* Pb$_2$TiTcO$_6$ [Imma, No. 74]: r2SCAN total magnetic moment per atom 0.20 μ_B/atom
* Bi$_2$Sn$_5$I$_{10}$ [P-3m1, No. 164]: r2SCAN+rVV10 total magnetic moment per atom 0.00 μ_B/atom
* KLaTi$_2$O$_6$ [P4/mmm, No. 123]: r2SCAN+rVV10 total magnetic moment per atom 0.00 μ_B/atom
* VRh$_2$Zn [Fm-3m, No. 225]: PBE total magnetic moment per atom 0.18 μ_B/atom
* KGdRu$_4$P$_4$ [P4/mmm, No. 123]: r2SCAN total magnetic moment per atom 0.00 μ_B/atom
* Cs$_2$AgScF$_6$ [Fm-3m, No. 225]: r2SCAN total magnetic moment per atom 0.00 μ_B/atom
* Cu$_2$ThSe$_3$ [Cmc2$_1$, No. 36]: r2SCAN+rVV10 total magnetic moment per atom 0.00 μ_B/atom
* CsCu$_3$TiS$_4$ [P2$_1$/m, No. 11]: r2SCAN+rVV10 total magnetic moment per atom 0.00 μ_B/atom
* NH$_4$IO$_4$ [I4$_1$/a, No. 88]: r2SCAN+D4 total magnetic moment per atom 0.00 μ_B/atom
* CsCuTiSe3 [Cmc21]: r2SCAN total magnetic moment per atom 0.00 μ_B/atom
* CsLiMn2Sb2 [P4mm]: r2SCAN+rVV10 total magnetic moment per atom 0.00 μ_B/atom
* Y$_3$Ni$_2$RuGa$_3$ [P-62m, No. 189]: r2SCAN total magnetic moment per atom 0.00 μ_B/atom
* TlPtO$_3$ [Fd-3m, No. 227]: r2SCAN total magnetic moment per atom 0.00 μ_B/atom
* Ce$_2$GdSi$_6$ [P6/mmm, No. 191]: r2SCAN total magnetic moment per atom 0.00 μ_B/atom
* Bi$_2$Si$_2$O$_7$ [P-3, No. 147]: PBE total magnetic moment per atom 0.00 μ_B/atom
* TlFeCl6 [R-3]: r2SCAN+U total magnetic moment per atom 0.00 μ_B/atom
* NaEuMo$_2$O$_8$ [I-4m2, No. 119]: r2SCAN total magnetic moment per atom 0.00 μ_B/atom
* K$_2$SbF$_5$ [Cmcm, No. 63]: PBE total magnetic moment per atom 0.00 μ_B/atom
* FeCo$_3$Pt [R3m, No. 160]: r2SCAN total magnetic moment per atom 1.86 μ_B/atom
* LiNbO3 [C2/m]: r2SCAN total magnetic moment per atom 0.00 μ_B/atom
* Tl3CdSbO5 [P-1]: r2SCAN+rVV10 total magnetic moment per atom 0.00 μ_B/atom
* CsSrCl$_3$ [Pnma, No. 62]: r2SCAN+rVV10 total magnetic moment per atom 0.00 μ_B/atom
* Fe$_2$O$_3$(OH) [P-1, No. 2]: r2SCAN+rVV10 total magnetic moment per atom 0.00 μ_B/atom
* Ti$_7$Ru$_9$Sn$_4$ [I-4, No. 82]: r2SCAN total magnetic moment per atom 0.00 μ_B/atom
* BaCaP$_2$Se$_6$ [P2$_1$, No. 4]: HSEsol total magnetic moment per atom 0.00 μ_B/atom
* Li$_3$NbS$_4$ [I-42m, No. 121]: HSE06 total magnetic moment per atom 0.00 μ_B/atom
* MgV$_2$Ga$_4$ [I4/mmm, No. 139]: PBE total magnetic moment per atom 0.00 μ_B/atom
* CsLiWO$_4$ [I-4, No. 82]: r2SCAN0 total magnetic moment per atom 0.00 μ_B/atom
* KLiCd$_2$BiSb [Amm2, No. 38]: r2SCAN total magnetic moment per atom 0.00 μ_B/atom
* BiPt$_3$Se$_5$ [R3, No. 146]: r2SCAN total magnetic moment per atom 0.00 μ_B/atom
* MnFePt$_2$ [Pmmm, No. 47]: PBE total magnetic moment per atom 0.00 μ_B/atom
* LiFeTcO$_4$ [Imma, No. 74]: HSE06 total magnetic moment per atom 0.29 μ_B/atom